According to rev-vdW-DF2, the elementary step Al(CH3)3* → Al(CH3)2* + CH3* over Al/Ni-terminated NiAl(110) at an iPr-dad precoverage of 1.2 per nm² (1.64 nm² cell, iPr-dad: 1,4-diisopropyl-1,4-diazabutadiene) has a Al-C distance in the transition state (breaking bond) of 2.93 Å, a magnitude of the transition state's imaginary frequency (rigid slab) of 78 cm-1, a net Bader charge on the adsorbate in the transition state of 0.06 e and a zero-point correction to the forward barrier of -0.02 eV. According to HSE06 on r2SCAN geometries, an O vacancy (charge +1; the missing O was bonded to 1 In and 2 Ga; nearest metals Ga at 2.0 Å, In at 2.0 Å, Ga at 2.5 Å, Ga at 3.0 Å and Ga at 3.4 Å) in a-In-Ga-O (cation ratio In:Ga = 1:2) (remark: not checked against measurements; a learned potential made the glass; this form is never the stable one in HSE06) has a standard deviation of the whole ESR pattern from In, Ga and H hyperfine splittings of 363.4 mT, a standard deviation of the whole ESR pattern from In, Ga and H hyperfine splittings (without the nucleus that adds most) of 18.8 mT and a participation ratio of the spin (as a share of a cell of about 180 atoms) of 0.033. According to r2SCAN with half a core hole, an O atom (neighbours Ga at 1.88 Å (which has 4 O), Ga at 1.98 Å (5 O), In at 2.20 Å (5 O), In at 2.61 Å (5 O); 2.25 Å from the defect) at an O vacancy (charge 0; the missing O was bonded to 3 In and 1 Ga; nearest metals In at 1.7 Å, In at 2.0 Å, In at 2.4 Å, Ga at 2.4 Å and Ga at 3.4 Å) in a-In-Ga-O (cation ratio In:Ga = 1:1) (1 eV smearing, energy calibration from the experimental ZnO peak position) (remark: not checked against measurements; a learned potential made the glass) has a peak cross-section of the O K-edge absorption (1st of 4 peaks) of 0.60 Mb, a peak cross-section of the O K-edge absorption (2nd of 4 peaks) of 0.91 Mb, a peak cross-section of the O K-edge absorption (3rd of 4 peaks) of 1.16 Mb and a peak cross-section of the O K-edge absorption (4th of 4 peaks) of 1.06 Mb. At the DFT (r2SCAN) level, an O atom (bonded to 1 In and 2 Ga; 3.86 Å from the defect) at interstitial H (charge +1; as a hydroxyl; nearest metals Ga at 2.4 Å, Ga at 2.4 Å, Ga at 2.8 Å, Zn at 3.0 Å and Ga at 3.1 Å) in a-In–Ga–Zn–O with cation ratio In:Ga:Zn = 1:4:1 (remark: not checked against measurements; a learned potential made the glass; without the cell's charged background, about 0.2 eV higher per unit of positive charge; with the core hole its sign may differ) shows an initial-state O 1s binding-energy shift (relative to its element's mean in the defect-free film) of -0.11 eV and an initial-state O 1s binding-energy shift (relative to the same atom without the defect) of 0.11 eV. At the RPBE//rev-vdW-DF2 level, Ti(N(CH3)2)2Cl2 adsorbed on Si-terminated C54-TiSi2(111) precovered with 8.8 Cl per nm² (1.36 nm² cell) (remark: the same calculation in rev-vdW-DF2 missed its lab check on clean surfaces; the surface itself rearranges; the layer rearranges into a lower form than its reference; the search may have missed a lower arrangement of the layer; may include a further rebuilding of the surface; it binds differently on the clean surface) shows a change in adsorption energy from the clean surface (positive if weaker) of 0.22 eV. At the rev-vdW-DF2 level, SiH2F* on Si-terminated ZrSi2(021) (c < a < b) shows a net Bader charge on the adsorbate of -0.26 e, a work function change on adsorption (one adsorbate per 0.92 nm²) of -0.02 eV and a highest harmonic wavenumber of the adsorbate of 2171 cm-1. According to r2SCAN+rVV10, polar orthorhombic (Pca21) HfO2 with Mg on 3.12% of the cation sites and Mo on 3.12% of the cation sites (stress-free, one quasi-random Hf30MgMoO64 cell) has a density of 10.224 g/cm³ and an effective polar phonon frequency of 304 cm-1. According to DFT (r2SCAN), an O atom (bonded to 2 Ga and 1 Zn; 3.54 Å from the defect) at an O vacancy holding one H (charge +1; as H on metal; the missing O was bonded to 2 Ga and 1 Zn; nearest metals Ga at 1.7 Å, Zn at 3.0 Å, Ga at 3.0 Å, Ga at 3.2 Å and Ga at 3.5 Å) in a-Ga-Zn-O (cation ratio Ga:Zn = 2:1) (remark: such values missed their lab check; a learned potential made the glass; includes a lasting rearrangement of the glass) has a quadrupole coupling C_Q of ¹⁷O of 5.35 MHz and a field-gradient asymmetry η of 0.45.